Relaxed structures from a DFT study of these cases:
- a 2-atom W cluster on bare RuAl(110)
- a single W adatom on bare RuAl(110)
- a 3-atom W cluster on bare RuAl(110)
- a 4-atom W cluster on bare RuAl(110)
- a 5-atom W cluster on bare RuAl(110)
- a 6-atom W cluster on bare RuAl(110)

They can include metastable forms and reference structures, such as a clean host or a free molecule. Learned potentials proposed many of the starting structures, and made any amorphous part.

A slab (Al32Ru32W4), relaxed in PBEsol with the first 32 atoms held:
68
Lattice="11.9071 0 0 -5.9535 8.4196 0 0 0 24.8" pbc="T T F"
Al 1.488 0 2
Al 4.465 0 2
Al 7.442 0 2
Al 10.419 0 2
Ru 0 2.105 2
Ru 2.977 2.105 2
Ru 5.954 2.105 2
Ru 8.93 2.105 2
Al -1.488 4.21 2
Al 1.488 4.21 2
Al 4.465 4.21 2
Al 7.442 4.21 2
Ru -2.977 6.315 2
Ru 0 6.315 2
Ru 2.977 6.315 2
Ru 5.954 6.315 2
Ru 0 0 4.105
Ru 2.977 0 4.105
Ru 5.954 0 4.105
Ru 8.93 0 4.105
Al -1.488 2.105 4.105
Al 1.488 2.105 4.105
Al 4.465 2.105 4.105
Al 7.442 2.105 4.105
Ru -2.977 4.21 4.105
Ru 0 4.21 4.105
Ru 2.977 4.21 4.105
Ru 5.954 4.21 4.105
Al -4.465 6.315 4.105
Al -1.488 6.315 4.105
Al 1.488 6.315 4.105
Al 4.465 6.315 4.105
Ru 0.001 2.105 6.158
Ru 3.018 2.099 6.162
Ru 5.954 2.105 6.186
Ru 8.888 2.112 6.162
Al -1.508 4.225 6.177
Al 1.534 4.221 6.181
Al 4.462 4.218 6.221
Al 7.419 4.22 6.183
Ru -2.977 6.314 6.233
Ru 0.008 6.302 6.226
Ru 2.977 6.315 6.216
Ru 5.946 6.328 6.225
Al -4.443 8.405 6.176
Al -1.466 8.41 6.184
Al 1.491 8.412 6.221
Al 4.419 8.409 6.179
Al 1.541 2.116 8.065
Al 10.367 2.097 8.059
Ru 5.95 0.023 8.282
Al 4.463 2.121 8.325
Al 7.445 2.088 8.325
Ru 0.02 4.229 8.303
Ru 5.958 4.187 8.281
Ru 8.909 4.224 8.338
Ru -2.957 8.406 8.34
Ru 5.934 8.4 8.298
Ru 8.972 0.004 8.408
Ru 2.937 4.206 8.405
Al -1.478 6.324 8.359
Al 4.447 6.272 8.351
Al 7.432 6.306 8.359
Al 1.507 6.357 8.351
W 1.377 0.632 10.202
W -1.386 3.569 10.201
W 10.868 1.106 10.36
W 1.022 3.089 10.373

A slab (Al32Ru32W4), relaxed in PBEsol with the first 32 atoms held:
68
Lattice="11.9071 0 0 -5.9535 8.4196 0 0 0 24.8" pbc="T T F"
Al 1.488 0 2
Al 4.465 0 2
Al 7.442 0 2
Al 10.419 0 2
Ru 0 2.105 2
Ru 2.977 2.105 2
Ru 5.954 2.105 2
Ru 8.93 2.105 2
Al -1.488 4.21 2
Al 1.488 4.21 2
Al 4.465 4.21 2
Al 7.442 4.21 2
Ru -2.977 6.315 2
Ru 0 6.315 2
Ru 2.977 6.315 2
Ru 5.954 6.315 2
Ru 0 0 4.105
Ru 2.977 0 4.105
Ru 5.954 0 4.105
Ru 8.93 0 4.105
Al -1.488 2.105 4.105
Al 1.488 2.105 4.105
Al 4.465 2.105 4.105
Al 7.442 2.105 4.105
Ru -2.977 4.21 4.105
Ru 0 4.21 4.105
Ru 2.977 4.21 4.105
Ru 5.954 4.21 4.105
Al -4.465 6.315 4.105
Al -1.488 6.315 4.105
Al 1.488 6.315 4.105
Al 4.465 6.315 4.105
Ru -0.011 2.105 6.158
Ru 2.959 2.105 6.175
Ru 5.971 2.105 6.175
Ru 8.942 2.105 6.158
Al -1.488 4.215 6.204
Al 1.463 4.22 6.186
Al 4.465 4.218 6.198
Al 7.468 4.22 6.185
Ru -2.978 6.332 6.211
Ru 0.002 6.332 6.211
Ru 2.975 6.297 6.211
Ru 5.955 6.297 6.211
Al -4.491 8.41 6.185
Al -1.488 8.412 6.198
Al 1.514 8.41 6.186
Al 4.465 8.414 6.204
Al 4.465 2.105 8.119
Al 1.425 2.106 8.227
Al 7.505 2.104 8.227
Ru 0.009 0.008 8.286
Ru 8.921 0.008 8.287
Al -1.488 2.105 8.291
Ru 0.009 4.202 8.287
Ru 8.922 4.202 8.286
Al -4.465 6.315 8.319
Al -1.488 6.253 8.284
Al 1.488 6.315 8.319
Al 4.465 6.377 8.284
Ru 2.974 0.011 8.4
Ru 5.955 0.011 8.401
Ru 2.976 4.199 8.401
Ru 5.957 4.199 8.4
W 4.461 0.071 10.321
W 4.47 4.139 10.321
W 3.107 2.108 10.412
W 5.823 2.102 10.412

A slab (Al32Ru32W4), relaxed in PBEsol with the first 32 atoms held:
68
Lattice="11.9071 0 0 -5.9535 8.4196 0 0 0 24.8" pbc="T T F"
Al 1.488 0 2
Al 4.465 0 2
Al 7.442 0 2
Al 10.419 0 2
Ru 0 2.105 2
Ru 2.977 2.105 2
Ru 5.954 2.105 2
Ru 8.93 2.105 2
Al -1.488 4.21 2
Al 1.488 4.21 2
Al 4.465 4.21 2
Al 7.442 4.21 2
Ru -2.977 6.315 2
Ru 0 6.315 2
Ru 2.977 6.315 2
Ru 5.954 6.315 2
Ru 0 0 4.105
Ru 2.977 0 4.105
Ru 5.954 0 4.105
Ru 8.93 0 4.105
Al -1.488 2.105 4.105
Al 1.488 2.105 4.105
Al 4.465 2.105 4.105
Al 7.442 2.105 4.105
Ru -2.977 4.21 4.105
Ru 0 4.21 4.105
Ru 2.977 4.21 4.105
Ru 5.954 4.21 4.105
Al -4.465 6.315 4.105
Al -1.488 6.315 4.105
Al 1.488 6.315 4.105
Al 4.465 6.315 4.105
Al 7.39 0 6.137
Al 10.47 0 6.136
Ru 0.033 2.114 6.182
Ru 2.977 2.112 6.184
Ru 5.921 2.114 6.182
Ru 8.93 2.075 6.235
Al -1.481 4.204 6.182
Al 1.502 4.222 6.183
Al 4.451 4.222 6.183
Al 7.434 4.204 6.182
Ru -2.977 6.305 6.212
Ru -0.004 6.303 6.224
Ru 5.958 6.303 6.224
Ru 2.977 6.35 6.245
Al -4.439 8.41 6.168
Al -1.515 8.41 6.168
Al -1.344 2.184 8.221
Al 7.297 2.185 8.223
Ru 0.047 0.012 8.299
Ru 2.976 0.003 8.274
Ru 5.907 0.011 8.299
Ru 8.931 0.006 8.263
Al 1.514 2.113 8.327
Al 4.439 2.11 8.327
Ru 2.978 4.194 8.267
Ru 8.931 4.169 8.33
Ru 0.027 4.26 8.277
Ru 5.924 4.26 8.278
Al 1.482 6.301 8.349
Al 4.472 6.303 8.349
Al -4.441 6.313 8.37
Al -1.513 6.314 8.37
W 7.487 0.341 10.171
W 10.374 0.343 10.171
W 8.931 2.609 10.282
W 8.93 1.009 12.033

A slab (Al32Ru32W4, net moment 1.9 μB), relaxed in r2SCAN+rVV10 with the first 32 atoms held:
68
Lattice="11.9071 0 0 -5.9535 8.4196 0 0 0 24.8" pbc="T T F"
Al 1.488 0 2
Al 4.465 0 2
Al 7.442 0 2
Al 10.419 0 2
Ru 0 2.105 2
Ru 2.977 2.105 2
Ru 5.954 2.105 2
Ru 8.93 2.105 2
Al -1.488 4.21 2
Al 1.488 4.21 2
Al 4.465 4.21 2
Al 7.442 4.21 2
Ru -2.977 6.315 2
Ru 0 6.315 2
Ru 2.977 6.315 2
Ru 5.954 6.315 2
Ru 0 0 4.105
Ru 2.977 0 4.105
Ru 5.954 0 4.105
Ru 8.93 0 4.105
Al -1.488 2.105 4.105
Al 1.488 2.105 4.105
Al 4.465 2.105 4.105
Al 7.442 2.105 4.105
Ru -2.977 4.21 4.105
Ru 0 4.21 4.105
Ru 2.977 4.21 4.105
Ru 5.954 4.21 4.105
Al -4.465 6.315 4.105
Al -1.488 6.315 4.105
Al 1.488 6.315 4.105
Al 4.465 6.315 4.105
Ru 0.001 2.105 6.166
Ru 3.012 2.102 6.17
Ru 5.954 2.105 6.184
Ru 8.895 2.108 6.17
Al -1.509 4.224 6.18
Al 1.532 4.223 6.185
Al 4.465 4.216 6.224
Al 7.418 4.217 6.188
Ru -2.976 6.315 6.234
Ru 0.005 6.305 6.226
Ru 2.977 6.315 6.221
Ru 5.948 6.324 6.225
Al -4.443 8.405 6.179
Al -1.464 8.413 6.188
Al 1.488 8.413 6.224
Al 4.42 8.407 6.183
Al 1.538 2.116 8.07
Al 10.37 2.096 8.066
Ru 5.954 0.021 8.308
Al 4.47 2.117 8.296
Al 7.438 2.092 8.297
Ru 0.015 4.228 8.321
Ru 5.954 4.188 8.307
Al -1.482 6.324 8.34
Al 4.446 6.277 8.33
Al 7.436 6.305 8.339
Al 1.508 6.352 8.33
Ru 5.938 8.401 8.316
Ru 8.966 0.01 8.433
Ru 2.943 4.2 8.431
Ru 8.911 4.217 8.359
Ru -2.959 8.412 8.361
W 1.377 0.637 10.227
W -1.386 3.565 10.227
W 10.861 1.095 10.373
W 1.03 3.103 10.383

A slab (Al32Ru32W4), relaxed in RPBE with the first 32 atoms held:
68
Lattice="11.9071 0 0 -5.9535 8.4196 0 0 0 24.8" pbc="T T F"
Al 1.488 0 2
Al 4.465 0 2
Al 7.442 0 2
Al 10.419 0 2
Ru 0 2.105 2
Ru 2.977 2.105 2
Ru 5.954 2.105 2
Ru 8.93 2.105 2
Al -1.488 4.21 2
Al 1.488 4.21 2
Al 4.465 4.21 2
Al 7.442 4.21 2
Ru -2.977 6.315 2
Ru 0 6.315 2
Ru 2.977 6.315 2
Ru 5.954 6.315 2
Ru 0 0 4.105
Ru 2.977 0 4.105
Ru 5.954 0 4.105
Ru 8.93 0 4.105
Al -1.488 2.105 4.105
Al 1.488 2.105 4.105
Al 4.465 2.105 4.105
Al 7.442 2.105 4.105
Ru -2.977 4.21 4.105
Ru 0 4.21 4.105
Ru 2.977 4.21 4.105
Ru 5.954 4.21 4.105
Al -4.465 6.315 4.105
Al -1.488 6.315 4.105
Al 1.488 6.315 4.105
Al 4.465 6.315 4.105
Ru 0.001 2.105 6.22
Ru 3.012 2.099 6.222
Ru 5.954 2.105 6.236
Ru 8.895 2.111 6.222
Al -1.506 4.221 6.24
Al 1.528 4.216 6.242
Al 7.419 4.221 6.238
Al -4.446 8.408 6.24
Al -1.466 8.409 6.238
Al 4.425 8.414 6.241
Al 4.466 4.217 6.274
Ru -2.976 6.315 6.28
Ru 0.007 6.297 6.271
Ru 2.977 6.315 6.267
Ru 5.947 6.332 6.271
Al 1.487 8.412 6.274
Al 1.539 2.108 8.188
Al 10.369 2.103 8.185
Ru 5.954 0.016 8.396
Al 4.471 2.117 8.419
Al 7.436 2.093 8.42
Ru 0.023 4.225 8.437
Ru 5.954 4.194 8.395
Al 1.505 6.345 8.443
Al 4.449 6.284 8.443
Ru 5.93 8.404 8.432
Ru 8.953 0.003 8.532
Ru 2.955 4.207 8.53
Ru 8.9 4.227 8.459
Al -1.476 6.316 8.453
Al 7.43 6.314 8.452
Ru -2.947 8.403 8.461
W 1.383 0.614 10.388
W -1.39 3.589 10.389
W 10.857 1.11 10.544
W 1.039 3.09 10.552

A slab (Al32Ru32W4, net moment 2.9 μB), relaxed in r2SCAN+rVV10 with the first 32 atoms held:
68
Lattice="11.9071 0 0 -5.9535 8.4196 0 0 0 24.8" pbc="T T F"
Al 1.488 0 2
Al 4.465 0 2
Al 7.442 0 2
Al 10.419 0 2
Ru 0 2.105 2
Ru 2.977 2.105 2
Ru 5.954 2.105 2
Ru 8.93 2.105 2
Al -1.488 4.21 2
Al 1.488 4.21 2
Al 4.465 4.21 2
Al 7.442 4.21 2
Ru -2.977 6.315 2
Ru 0 6.315 2
Ru 2.977 6.315 2
Ru 5.954 6.315 2
Ru 0 0 4.105
Ru 2.977 0 4.105
Ru 5.954 0 4.105
Ru 8.93 0 4.105
Al -1.488 2.105 4.105
Al 1.488 2.105 4.105
Al 4.465 2.105 4.105
Al 7.442 2.105 4.105
Ru -2.977 4.21 4.105
Ru 0 4.21 4.105
Ru 2.977 4.21 4.105
Ru 5.954 4.21 4.105
Al -4.465 6.315 4.105
Al -1.488 6.315 4.105
Al 1.488 6.315 4.105
Al 4.465 6.315 4.105
Al 7.394 0 6.139
Al 10.467 0 6.139
Ru 0.028 2.114 6.188
Ru 2.977 2.113 6.189
Ru 5.925 2.114 6.188
Ru 8.93 2.08 6.239
Al -1.476 4.207 6.185
Al 1.5 4.219 6.192
Al 4.453 4.219 6.191
Al 7.43 4.207 6.185
Ru -2.977 6.308 6.214
Ru -0.002 6.304 6.225
Ru 2.977 6.342 6.242
Ru 5.955 6.304 6.225
Al -4.437 8.412 6.172
Al -1.517 8.412 6.172
Al -1.355 2.179 8.214
Al 7.308 2.179 8.215
Ru 0.043 0.007 8.318
Ru 2.976 0.008 8.301
Ru 5.911 0.007 8.318
Ru 8.931 0.002 8.29
Al 1.508 2.107 8.308
Al 4.445 2.106 8.308
Ru 2.977 4.191 8.299
Ru 8.93 4.176 8.343
Ru 0.025 4.255 8.312
Ru 5.928 4.255 8.312
Al -4.442 6.318 8.349
Al -1.512 6.319 8.349
Al 1.482 6.301 8.328
Al 4.472 6.302 8.327
W 7.492 0.362 10.197
W 10.369 0.363 10.197
W 8.931 2.622 10.3
W 8.93 1.027 12.071

A slab (Al32Ru32W4), relaxed in RPBE with the first 32 atoms held:
68
Lattice="11.9071 0 0 -5.9535 8.4196 0 0 0 24.8" pbc="T T F"
Al 1.488 0 2
Al 4.465 0 2
Al 7.442 0 2
Al 10.419 0 2
Ru 0 2.105 2
Ru 2.977 2.105 2
Ru 5.954 2.105 2
Ru 8.93 2.105 2
Al -1.488 4.21 2
Al 1.488 4.21 2
Al 4.465 4.21 2
Al 7.442 4.21 2
Ru -2.977 6.315 2
Ru 0 6.315 2
Ru 2.977 6.315 2
Ru 5.954 6.315 2
Ru 0 0 4.105
Ru 2.977 0 4.105
Ru 5.954 0 4.105
Ru 8.93 0 4.105
Al -1.488 2.105 4.105
Al 1.488 2.105 4.105
Al 4.465 2.105 4.105
Al 7.442 2.105 4.105
Ru -2.977 4.21 4.105
Ru 0 4.21 4.105
Ru 2.977 4.21 4.105
Ru 5.954 4.21 4.105
Al -4.465 6.315 4.105
Al -1.488 6.315 4.105
Al 1.488 6.315 4.105
Al 4.465 6.315 4.105
Al 7.4 0.002 6.209
Al 10.46 0.002 6.209
Ru 0.032 2.114 6.232
Ru 2.977 2.107 6.236
Ru 5.922 2.114 6.232
Al -1.484 4.205 6.241
Al 1.507 4.222 6.241
Al 4.447 4.222 6.241
Al 7.437 4.205 6.241
Al -4.448 8.411 6.226
Al -1.505 8.411 6.226
Ru 8.93 2.082 6.279
Ru -2.977 6.31 6.267
Ru -0.004 6.305 6.275
Ru 2.977 6.349 6.282
Ru 5.958 6.305 6.275
Al -1.35 2.166 8.304
Al 7.303 2.165 8.303
Ru 0.045 0.008 8.447
Ru 5.908 0.008 8.447
Ru 8.93 0.016 8.425
Al 1.514 2.111 8.423
Al 4.439 2.111 8.424
Ru 2.976 4.203 8.39
Ru 0.033 4.258 8.393
Ru 5.921 4.258 8.393
Al 1.489 6.318 8.435
Al 4.465 6.317 8.435
Ru -2.976 8.417 8.388
Ru 8.93 4.143 8.469
Al -4.44 6.303 8.478
Al -1.513 6.302 8.478
W 7.475 0.357 10.388
W 10.385 0.357 10.388
W 8.93 2.528 10.45
W 8.93 0.946 12.33

A slab (Al32Ru32W5), relaxed in PBEsol with the first 32 atoms held:
69
Lattice="11.9071 0 0 -5.9535 8.4196 0 0 0 24.8" pbc="T T F"
Al 1.488 0 2
Al 4.465 0 2
Al 7.442 0 2
Al 10.419 0 2
Ru 0 2.105 2
Ru 2.977 2.105 2
Ru 5.954 2.105 2
Ru 8.93 2.105 2
Al -1.488 4.21 2
Al 1.488 4.21 2
Al 4.465 4.21 2
Al 7.442 4.21 2
Ru -2.977 6.315 2
Ru 0 6.315 2
Ru 2.977 6.315 2
Ru 5.954 6.315 2
Ru 0 0 4.105
Ru 2.977 0 4.105
Ru 5.954 0 4.105
Ru 8.93 0 4.105
Al -1.488 2.105 4.105
Al 1.488 2.105 4.105
Al 4.465 2.105 4.105
Al 7.442 2.105 4.105
Ru -2.977 4.21 4.105
Ru 0 4.21 4.105
Ru 2.977 4.21 4.105
Ru 5.954 4.21 4.105
Al -4.465 6.315 4.105
Al -1.488 6.315 4.105
Al 1.488 6.315 4.105
Al 4.465 6.315 4.105
Al 4.465 4.208 6.123
Al 4.466 0.008 6.203
Ru -0.031 2.1 6.168
Ru 2.947 2.12 6.182
Ru 5.984 2.12 6.183
Ru 8.962 2.101 6.168
Al -1.488 4.232 6.158
Al 1.455 4.214 6.178
Al 7.476 4.214 6.178
Ru -2.975 6.326 6.235
Ru -0.001 6.326 6.235
Ru 2.959 6.283 6.238
Ru 5.971 6.282 6.238
Al -4.473 8.41 6.203
Al 1.496 8.41 6.204
Al 4.465 8.384 6.183
Al 4.465 2.133 8.12
Al 1.339 2.04 8.184
Al 7.592 2.041 8.186
Al 10.419 2.096 8.313
Ru 2.956 4.207 8.343
Ru 5.974 4.208 8.342
Al 4.465 6.29 8.316
Ru 3.021 8.379 8.287
Ru 5.91 8.379 8.287
Ru 2.987 0.088 8.378
Ru 5.944 0.088 8.381
Ru -2.959 4.211 8.357
Ru -0.017 4.211 8.357
Al -1.488 6.346 8.365
Al -4.432 6.368 8.36
Al 1.456 6.368 8.361
W 1.488 3.822 10.216
W 7.44 3.827 10.216
W 2.883 1.871 10.273
W 6.046 1.874 10.275
W 4.465 3.692 10.455

A slab (Al32Ru32W5, net moment 0.7 μB), relaxed in PBEsol with the first 32 atoms held:
69
Lattice="11.9071 0 0 -5.9535 8.4196 0 0 0 24.8" pbc="T T F"
Al 1.488 0 2
Al 4.465 0 2
Al 7.442 0 2
Al 10.419 0 2
Ru 0 2.105 2
Ru 2.977 2.105 2
Ru 5.954 2.105 2
Ru 8.93 2.105 2
Al -1.488 4.21 2
Al 1.488 4.21 2
Al 4.465 4.21 2
Al 7.442 4.21 2
Ru -2.977 6.315 2
Ru 0 6.315 2
Ru 2.977 6.315 2
Ru 5.954 6.315 2
Ru 0 0 4.105
Ru 2.977 0 4.105
Ru 5.954 0 4.105
Ru 8.93 0 4.105
Al -1.488 2.105 4.105
Al 1.488 2.105 4.105
Al 4.465 2.105 4.105
Al 7.442 2.105 4.105
Ru -2.977 4.21 4.105
Ru 0 4.21 4.105
Ru 2.977 4.21 4.105
Ru 5.954 4.21 4.105
Al -4.465 6.315 4.105
Al -1.488 6.315 4.105
Al 1.488 6.315 4.105
Al 4.465 6.315 4.105
Al 4.509 8.41 6.143
Al 4.434 0.002 6.169
Ru 0.026 2.115 6.212
Ru 2.978 2.107 6.197
Ru 5.924 2.116 6.194
Ru 8.928 2.081 6.212
Al -1.511 4.189 6.192
Al 1.539 4.224 6.184
Al 4.442 4.224 6.23
Al 7.433 4.202 6.171
Ru -2.968 6.292 6.227
Ru -0.042 6.298 6.217
Ru 2.974 6.348 6.205
Ru 5.978 6.306 6.188
Al -4.429 8.413 6.168
Al 1.436 8.417 6.152
Al 10.48 1.994 8.226
Al 7.371 2.08 8.238
Al 1.377 6.317 8.248
Al 4.569 6.299 8.245
Ru 2.97 8.401 8.243
Ru 2.987 0.029 8.291
Ru 5.882 0.003 8.335
Al 1.543 2.121 8.344
Al 4.422 2.175 8.338
Ru 0.003 4.157 8.325
Ru 5.99 4.202 8.288
Al -4.422 6.309 8.345
Ru -5.887 8.388 8.324
Ru 8.917 4.169 8.443
Ru 2.958 4.352 8.442
Al -1.521 6.322 8.382
W -1.407 3.814 10.151
W 1.499 8.22 10.27
W 4.446 8.367 10.253
W 8.889 1.946 10.423
W 2.978 6.338 10.355

A slab (Al32Ru32W5), relaxed in PBEsol with the first 32 atoms held:
69
Lattice="11.9071 0 0 -5.9535 8.4196 0 0 0 24.8" pbc="T T F"
Al 1.488 0 2
Al 4.465 0 2
Al 7.442 0 2
Al 10.419 0 2
Ru 0 2.105 2
Ru 2.977 2.105 2
Ru 5.954 2.105 2
Ru 8.93 2.105 2
Al -1.488 4.21 2
Al 1.488 4.21 2
Al 4.465 4.21 2
Al 7.442 4.21 2
Ru -2.977 6.315 2
Ru 0 6.315 2
Ru 2.977 6.315 2
Ru 5.954 6.315 2
Ru 0 0 4.105
Ru 2.977 0 4.105
Ru 5.954 0 4.105
Ru 8.93 0 4.105
Al -1.488 2.105 4.105
Al 1.488 2.105 4.105
Al 4.465 2.105 4.105
Al 7.442 2.105 4.105
Ru -2.977 4.21 4.105
Ru 0 4.21 4.105
Ru 2.977 4.21 4.105
Ru 5.954 4.21 4.105
Al -4.465 6.315 4.105
Al -1.488 6.315 4.105
Al 1.488 6.315 4.105
Al 4.465 6.315 4.105
Ru -2.977 6.315 6.142
Al 1.465 0.017 6.17
Al 4.488 0.017 6.17
Al 7.462 0.007 6.192
Al 10.399 0.007 6.191
Ru 0 2.105 6.245
Ru 2.976 2.094 6.241
Ru 5.954 2.105 6.245
Ru 8.931 2.116 6.241
Al -1.465 4.194 6.17
Al 1.508 4.203 6.191
Al 4.445 4.203 6.192
Al 7.419 4.193 6.17
Ru 0.047 6.315 6.16
Ru 2.977 6.315 6.204
Ru 5.907 6.315 6.159
Al -1.464 6.314 8.012
Al 7.418 6.315 8.012
Ru 2.974 4.246 8.287
Ru 2.979 8.383 8.287
Ru 5.959 0.004 8.364
Ru 11.899 0.003 8.364
Al 1.495 2.126 8.388
Al 4.456 2.129 8.387
Al 7.451 2.081 8.387
Al 10.412 2.083 8.388
Ru -2.977 4.212 8.358
Ru 0.008 4.207 8.364
Ru 5.948 4.206 8.364
Al 1.459 6.317 8.373
Al 4.494 6.312 8.373
Ru -2.977 8.417 8.358
W -1.51 4.999 10.199
W 7.462 4.999 10.199
W -4.444 7.63 10.199
W -1.509 7.63 10.199
W -2.977 6.315 11.719

A slab (Al32Ru32W5, net moment 2.2 μB), relaxed in r2SCAN+rVV10 with the first 32 atoms held:
69
Lattice="11.9071 0 0 -5.9535 8.4196 0 0 0 24.8" pbc="T T F"
Al 1.488 0 2
Al 4.465 0 2
Al 7.442 0 2
Al 10.419 0 2
Ru 0 2.105 2
Ru 2.977 2.105 2
Ru 5.954 2.105 2
Ru 8.93 2.105 2
Al -1.488 4.21 2
Al 1.488 4.21 2
Al 4.465 4.21 2
Al 7.442 4.21 2
Ru -2.977 6.315 2
Ru 0 6.315 2
Ru 2.977 6.315 2
Ru 5.954 6.315 2
Ru 0 0 4.105
Ru 2.977 0 4.105
Ru 5.954 0 4.105
Ru 8.93 0 4.105
Al -1.488 2.105 4.105
Al 1.488 2.105 4.105
Al 4.465 2.105 4.105
Al 7.442 2.105 4.105
Ru -2.977 4.21 4.105
Ru 0 4.21 4.105
Ru 2.977 4.21 4.105
Ru 5.954 4.21 4.105
Al -4.465 6.315 4.105
Al -1.488 6.315 4.105
Al 1.488 6.315 4.105
Al 4.465 6.315 4.105
Al 4.465 4.211 6.123
Al 4.465 0.007 6.201
Ru -0.027 2.1 6.177
Ru 2.952 2.116 6.189
Ru 5.979 2.117 6.188
Ru 8.958 2.099 6.177
Al -1.488 4.23 6.157
Al 1.459 4.214 6.18
Al 7.471 4.214 6.18
Ru -2.975 6.325 6.238
Ru -0.001 6.325 6.239
Ru 2.96 6.289 6.242
Ru 5.971 6.29 6.242
Al -4.475 8.411 6.204
Al 1.498 8.411 6.204
Al 4.465 8.388 6.189
Al 4.465 2.136 8.124
Al 1.354 2.046 8.176
Al 7.577 2.046 8.176
Al 10.419 2.097 8.293
Al 4.465 6.296 8.299
Al -4.432 6.363 8.347
Al 1.455 6.363 8.347
Ru 3.014 8.385 8.318
Ru 5.917 8.385 8.318
Ru 2.991 0.082 8.395
Ru 5.94 0.082 8.394
Ru -2.965 4.202 8.374
Ru -0.012 4.202 8.374
Ru 2.961 4.208 8.363
Ru 5.97 4.208 8.362
Al -1.488 6.332 8.357
W 1.487 3.816 10.236
W 7.444 3.816 10.235
W 2.88 1.865 10.281
W 6.051 1.865 10.281
W 4.466 3.683 10.484

A slab (Al32Ru32W5), relaxed in RPBE with the first 32 atoms held:
69
Lattice="11.9071 0 0 -5.9535 8.4196 0 0 0 24.8" pbc="T T F"
Al 1.488 0 2
Al 4.465 0 2
Al 7.442 0 2
Al 10.419 0 2
Ru 0 2.105 2
Ru 2.977 2.105 2
Ru 5.954 2.105 2
Ru 8.93 2.105 2
Al -1.488 4.21 2
Al 1.488 4.21 2
Al 4.465 4.21 2
Al 7.442 4.21 2
Ru -2.977 6.315 2
Ru 0 6.315 2
Ru 2.977 6.315 2
Ru 5.954 6.315 2
Ru 0 0 4.105
Ru 2.977 0 4.105
Ru 5.954 0 4.105
Ru 8.93 0 4.105
Al -1.488 2.105 4.105
Al 1.488 2.105 4.105
Al 4.465 2.105 4.105
Al 7.442 2.105 4.105
Ru -2.977 4.21 4.105
Ru 0 4.21 4.105
Ru 2.977 4.21 4.105
Ru 5.954 4.21 4.105
Al -4.465 6.315 4.105
Al -1.488 6.315 4.105
Al 1.488 6.315 4.105
Al 4.465 6.315 4.105
Ru -0.026 2.1 6.224
Ru 2.954 2.118 6.241
Ru 5.976 2.118 6.241
Ru 8.957 2.1 6.224
Al -1.488 4.228 6.208
Al 1.459 4.213 6.241
Al 4.465 4.209 6.185
Al 7.471 4.213 6.241
Al 4.465 8.386 6.243
Al 4.465 0.009 6.261
Ru -2.973 6.325 6.285
Ru -0.004 6.325 6.285
Ru 2.96 6.285 6.286
Ru 5.97 6.285 6.286
Al -4.472 8.412 6.256
Al 1.496 8.412 6.256
Al 4.465 2.131 8.246
Al 1.357 2.065 8.286
Al 7.574 2.065 8.286
Al 10.419 2.088 8.41
Al 4.465 6.298 8.407
Ru 3.005 8.385 8.401
Ru 5.926 8.385 8.401
Ru 2.975 0.081 8.498
Ru 5.955 0.081 8.498
Ru -2.947 4.215 8.479
Ru -0.03 4.215 8.479
Ru 2.958 4.21 8.483
Ru 5.973 4.21 8.483
Al -4.432 6.355 8.452
Al -1.488 6.357 8.47
Al 1.455 6.355 8.452
W 1.468 3.839 10.396
W 7.463 3.839 10.396
W 2.859 1.868 10.457
W 6.071 1.868 10.457
W 4.465 3.697 10.65

A slab (Al32Ru32W5, net moment 3.3 μB), relaxed in r2SCAN+rVV10 with the first 32 atoms held:
69
Lattice="11.9071 0 0 -5.9535 8.4196 0 0 0 24.8" pbc="T T F"
Al 1.488 0 2
Al 4.465 0 2
Al 7.442 0 2
Al 10.419 0 2
Ru 0 2.105 2
Ru 2.977 2.105 2
Ru 5.954 2.105 2
Ru 8.93 2.105 2
Al -1.488 4.21 2
Al 1.488 4.21 2
Al 4.465 4.21 2
Al 7.442 4.21 2
Ru -2.977 6.315 2
Ru 0 6.315 2
Ru 2.977 6.315 2
Ru 5.954 6.315 2
Ru 0 0 4.105
Ru 2.977 0 4.105
Ru 5.954 0 4.105
Ru 8.93 0 4.105
Al -1.488 2.105 4.105
Al 1.488 2.105 4.105
Al 4.465 2.105 4.105
Al 7.442 2.105 4.105
Ru -2.977 4.21 4.105
Ru 0 4.21 4.105
Ru 2.977 4.21 4.105
Ru 5.954 4.21 4.105
Al -4.465 6.315 4.105
Al -1.488 6.315 4.105
Al 1.488 6.315 4.105
Al 4.465 6.315 4.105
Al 1.467 0.016 6.173
Al 4.487 0.016 6.173
Al 7.465 0.005 6.196
Al 10.396 0.005 6.195
Ru 0 2.105 6.248
Ru 2.977 2.095 6.241
Ru 5.954 2.105 6.248
Ru 8.931 2.115 6.241
Al -1.467 4.194 6.173
Al 1.512 4.205 6.195
Al 4.442 4.205 6.196
Al 7.42 4.194 6.173
Ru -2.977 6.315 6.153
Ru 0.042 6.315 6.166
Ru 2.977 6.315 6.202
Ru 5.912 6.315 6.166
Al -1.46 6.315 8.02
Al 7.414 6.315 8.02
Ru 2.976 4.241 8.312
Al 1.469 6.316 8.342
Al 4.485 6.314 8.341
Ru 2.978 8.388 8.312
Ru 5.964 0.001 8.378
Ru 11.896 0.001 8.378
Al 1.499 2.122 8.369
Al 4.454 2.122 8.369
Al 7.453 2.088 8.369
Al 10.408 2.088 8.369
Ru -2.977 4.219 8.379
Ru 0.011 4.21 8.378
Ru 5.943 4.209 8.378
Ru -2.977 8.41 8.378
W -1.506 5.004 10.221
W 7.46 5.005 10.222
W -4.447 7.626 10.221
W -1.506 7.625 10.222
W -2.977 6.315 11.744
